AuCu5Sn6 in P-3m1 by r2SCAN -> lattice constant a 4.177 Å, lattice constant c 15.35 Å, density 8.784 g/cm³, mean distance to the nearest neighbour 2.617 Å, shortest distance from Sn to its first shell of neighbours 2.701 Å, longest distance from Sn to its first shell of neighbours 2.826 Å
Br2K2P2Zn3 in Ima2 by PBE -> calculated band gap 2.17 eV